DFT results

formula, space group, system, theory, remark, result
α-quartz SiO2, P3221, "F on O's site next to interstitial H, charge 0", r2SCAN, such values missed their lab check, "O 1s binding energy shift relative to defect-free bulk in the initial-state approximation (single atom 1.4 Å from the defect centre) -0.24 eV; O 1s binding energy shift relative to defect-free bulk in the initial-state approximation (single atom 1.6 Å from the defect centre) -0.11 eV; O 1s binding energy shift relative to defect-free bulk in the initial-state approximation (single atom 1.7 Å from the defect centre) -0.22 eV; O 1s binding energy shift relative to defect-free bulk in the initial-state approximation (single atom 3.4 Å from the defect centre) -0.02 eV; O 1s binding energy shift relative to defect-free bulk in the initial-state approximation (single atom 3.5 Å from the defect centre) 0.14 eV; oxygen 1s initial-state core-level shift (CLS) in binding energy with respect to the pristine crystal, for the one atom with the lower value among 2 inequivalent types 3.7 Å from the center of the defect -0.22 eV"
baddeleyite (zirconia), -, "H(i)-O(i) associate, q = +1, 3-fold coordinated O site, host O–Zr bond lengths 2.05–2.16 Å", r2SCAN, such values missed their lab check, O 1s binding energy shift relative to defect-free bulk in the initial-state approximation (single atom 0.9 Å from the defect centre) 1.51 eV; O 1s binding energy shift relative to defect-free bulk in the initial-state approximation (single atom 1.7 Å from the defect centre) 2.11 eV; O 1s binding energy shift relative to defect-free bulk in the initial-state approximation (single atom 2.3 Å from the defect centre) 0.15 eV; O 1s binding energy shift relative to defect-free bulk in the initial-state approximation (single atom 2.7 Å from the defect centre) 2.69 eV; O 1s binding energy shift relative to defect-free bulk in the initial-state approximation (single atom 2.9 Å from the defect centre) 0.31 eV; O 1s binding energy shift relative to defect-free bulk in the initial-state approximation (single atom 3.1 Å from the defect centre) 0.20 eV
α-Al2O3, R-3c, "C on Al's site, charge -1", r2SCAN, such values missed their lab check, "initial-state O 1s core-level shift (CLS) in binding energy vs. pristine bulk, mean over 3 atoms 1.4 Å from the defect centre 0.91 eV; initial-state O 1s core-level shift (CLS) in binding energy vs. pristine bulk, mean over 3 atoms 2.7 Å from the defect centre -1.64 eV; initial-state O 1s core-level shift (CLS) in binding energy vs. pristine bulk, mean over 3 atoms 3.0 Å from the defect centre -0.36 eV"
c-indium oxide, -, "F(O)-Zn(In) associate, q = 0, 6-fold coordinated In site, host In–O bond lengths 2.13–2.23 Å", r2SCAN, such values missed their lab check, "oxygen 1s initial-state core-level shift (CLS) in binding energy with respect to the pristine crystal, for the one atom with the lower value among 2 inequivalent types 2.2 Å from the center of the defect -0.16 eV; initial-state O 1s core-level binding energy shift relative to the pristine crystal for an atom 2.2 Å from the defect center (higher value of 2 inequivalent site types at that distance) -0.10 eV; O 1s binding energy shift relative to defect-free bulk in the initial-state approximation (single atom 2.4 Å from the defect centre) -0.24 eV; O 1s binding energy shift relative to defect-free bulk in the initial-state approximation (single atom 2.7 Å from the defect centre) -0.28 eV; O 1s binding energy shift relative to defect-free bulk in the initial-state approximation (single atom 3.1 Å from the defect centre) -0.19 eV; O 1s binding energy shift relative to defect-free bulk in the initial-state approximation (single atom 3.2 Å from the defect centre) 0.18 eV"
baddeleyite-type hafnium oxide, -, "Zr(Hf)-V(O) associate, q = +2, 3-fold coordinated O site, host O–Hf bond lengths 2.04–2.14 Å", r2SCAN, such values missed their lab check, O 1s binding energy shift relative to defect-free bulk in the initial-state approximation (single atom 4.5 Å from the defect centre) 0.60 eV; O 1s binding energy shift relative to defect-free bulk in the initial-state approximation (single atom 5.2 Å from the defect centre) 0.77 eV
ordered Hf0.5Zr0.5O2, Pc, "point defect H(i), polar orthorhombic phase, alternating Hf/Zr (001) layers, charge state -1", r2SCAN, such values missed their lab check, O 1s binding energy shift relative to defect-free bulk in the initial-state approximation (single atom 4.2 Å from the defect centre) -0.24 eV; O 1s binding energy shift relative to defect-free bulk in the initial-state approximation (single atom 4.8 Å from the defect centre) -0.23 eV
wurtzite BeO, P63mc, "vacancy of O, charge 0", r2SCAN, such values missed their lab check, "initial-state O 1s core-level shift (CLS) in binding energy vs. pristine bulk, mean over 12 atoms 2.7 Å from the defect centre 0.03 eV"
beta-Ga2O3, C2/m, "S on O's site next to interstitial Ga, charge +1, on the Ga site with 6 O at 1.94 to 2.08 Å and the O site with 3 Ga at 1.84 to 1.94 Å", r2SCAN, such values missed their lab check, O 1s binding energy shift relative to defect-free bulk in the initial-state approximation (single atom 5.2 Å from the defect centre) 0.36 eV
bixbyite yttrium oxide, -, "H(i)-O(i) associate, charge state +1", r2SCAN, such values missed their lab check, "O 1s binding energy shift relative to defect-free bulk in the initial-state approximation (single atom 4.0 Å from the defect centre) 0.49 eV; O 1s binding energy shift relative to defect-free bulk in the initial-state approximation (single atom 4.2 Å from the defect centre) 0.17 eV; O 1s binding energy shift relative to defect-free bulk in the initial-state approximation (single atom 4.3 Å from the defect centre) 0.05 eV; O 1s binding energy shift relative to defect-free bulk in the initial-state approximation (single atom 4.5 Å from the defect centre) 0.29 eV; oxygen 1s initial-state core-level shift (CLS) in binding energy with respect to the pristine crystal, for the one atom with the lower value among 2 inequivalent types 4.6 Å from the center of the defect 0.31 eV; initial-state O 1s core-level binding energy shift relative to the pristine crystal for an atom 4.6 Å from the defect center (higher value of 2 inequivalent site types at that distance) 0.47 eV"
zircon-type ZrSiO4, -, "point defect H(i), charge state +1", r2SCAN, such values missed their lab check, initial-state O 1s core-level binding energy shift relative to the pristine crystal for an atom 2.9 Å from the defect center (higher value of 2 inequivalent site types at that distance) 0.53 eV; O 1s binding energy shift relative to defect-free bulk in the initial-state approximation (single atom 3.3 Å from the defect centre) 0.27 eV; O 1s binding energy shift relative to defect-free bulk in the initial-state approximation (single atom 3.4 Å from the defect centre) 0.45 eV; O 1s binding energy shift relative to defect-free bulk in the initial-state approximation (single atom 4.3 Å from the defect centre) 0.51 eV
IGZO, P2/m, "Hf(In)-V(Zn) associate, q = -1 defect on the In lattice site with d(In–O) = 2.17–2.23 Å (×6), Ga/Zn row-ordered model", r2SCAN, such values missed their lab check, "O 1s binding energy shift relative to defect-free bulk in the initial-state approximation (single atom 1.3 Å from the defect centre) -1.02 eV; O 1s binding energy shift relative to defect-free bulk in the initial-state approximation (single atom 1.5 Å from the defect centre) -1.01 eV; O 1s binding energy shift relative to defect-free bulk in the initial-state approximation (single atom 2.7 Å from the defect centre) -0.43 eV; O 1s binding energy shift relative to defect-free bulk in the initial-state approximation (single atom 2.8 Å from the defect centre) -0.45 eV; O 1s BE shift vs. the defect-free crystal in the initial-state approximation (single atom 3.1 Å from the defect centre, 3rd highest in value of 3 environments at this distance) -1.23 eV; O 1s BE(defective) − BE(pristine), initial state only, single atom, 2nd highest value of 3 kinds of site at 3.1 Å from the defect centre -1.17 eV"
rutile germanium dioxide, P42/mnm, "point defect V(Ge), charge state -4", r2SCAN, such values missed their lab check, "initial-state O 1s core-level binding energy shift relative to the pristine crystal, averaged over 4 atoms at 2.0 Å from the defect center (lower value of 2 inequivalent site types at that distance) -3.11 eV; oxygen 1s initial-state chemical shift in binding energy, referenced to the perfect lattice and averaged over the 2 atoms in the higher-valued of 2 distinct sets lying 2.0 Å from the centre of the defect -2.70 eV; initial-state Ge 2p core-level shift (CLS) in binding energy vs. pristine bulk, mean over 2 atoms 2.7 Å from the defect centre -1.86 eV; initial-state Ge 2p core-level shift (CLS) in binding energy vs. pristine bulk, mean over 8 atoms 3.4 Å from the defect centre -1.39 eV"